Relaxed structures from a DFT study of the etch step *La + *OH + HBr(g) → *La-Br + H2O(g) (HBr turning OH into H2O; once the site has reacted with 1 HBr) on bare hexagonal La2O3(0001)

They can include metastable forms, forms that only their symmetry keeps from distorting, and reference structures, such as a clean host or a free molecule. Many lattices were held, and may come from another functional. Learned potentials proposed many of the starting structures, and made any amorphous part.

A slab (2 Br, 36 La and 53 O atoms), relaxed in r2SCAN+rVV10 with the first 45 atoms held:
91
Lattice="11.7859 0 0 -5.893 10.2069 0 0 0 25" pbc="T T F"
O 1.963 1.134 6
O 5.891 1.134 6
O 9.82 1.134 6
O -0.001 4.536 6
O 3.927 4.536 6
O 7.856 4.536 6
O -1.966 7.938 6
O 1.963 7.938 6
O 5.891 7.938 6
La -0.001 2.267 6.603
La 3.928 2.267 6.603
La 7.856 2.267 6.603
La -1.965 5.67 6.603
La 1.963 5.67 6.603
La 5.892 5.67 6.603
La -3.93 9.072 6.603
La -0.001 9.072 6.603
La 3.928 9.072 6.603
O 3.926 0 8.106
O 7.855 0 8.106
O 11.784 0 8.106
O 1.962 3.402 8.106
O 5.891 3.402 8.106
O 9.819 3.402 8.106
O -0.002 6.805 8.106
O 3.926 6.805 8.106
O 7.855 6.805 8.106
La 1.96 1.131 9.585
La 5.888 1.131 9.585
La 9.817 1.131 9.585
La -0.005 4.533 9.585
La 3.924 4.533 9.585
La 7.853 4.533 9.585
La -1.969 7.936 9.585
La 1.96 7.936 9.585
La 5.888 7.936 9.585
O -0.004 2.265 10.241
O 3.924 2.265 10.241
O 7.853 2.265 10.241
O -1.968 5.668 10.241
O 1.96 5.668 10.241
O 5.889 5.668 10.241
O -3.933 9.07 10.241
O -0.004 9.07 10.241
O 3.924 9.07 10.241
O 1.978 1.16 11.947
O 5.875 1.115 12.032
O 9.82 1.109 12.034
O -0.014 4.519 11.977
O 3.909 4.49 11.971
O 7.884 4.55 12.069
O -1.936 7.935 12.111
O 5.853 7.955 12.11
O 1.95 7.97 12.15
La 0.012 2.251 12.7
La 3.927 2.257 12.676
La 7.836 2.263 12.678
La 1.968 5.639 12.679
La 5.836 5.631 12.69
La -1.922 5.652 12.652
La -3.939 9.135 12.657
La -0.007 9.114 12.773
La 3.915 9.098 12.752
O 3.705 0.105 14.108
O 7.867 0.275 14.142
O 5.863 3.434 14.135
O 3.88 6.467 14.134
O 0.255 0.228 14.204
O 0.039 6.495 14.177
O 7.824 6.839 14.235
O -1.776 3.267 14.321
O 1.84 3.353 14.301
O -0.073 9.005 15.529
O 4.001 8.989 15.503
La 2.101 1.05 15.647
La -2.054 7.868 15.575
La 6.006 7.886 15.637
La 9.609 1.092 15.672
La 3.926 4.536 15.737
La 0.006 4.64 15.671
La 7.835 4.582 15.673
La 1.964 7.854 15.654
La 5.948 1.144 15.754
O 7.818 2.403 16.213
O 3.994 2.242 16.281
O -1.98 5.684 16.276
O 5.895 5.684 16.332
O -3.886 9.026 16.338
O 1.963 5.688 16.378
Br -0.025 2.186 17.649
Br 1.958 9.87 17.98
